According to r²SCAN shifted to the HSE06 gap, trigonal AcGaIrO₆ (P312) has an ordinary refractive index at 589 nm of 3.11 and a n (E ∥ c, λ = 589 nm) of 2.68.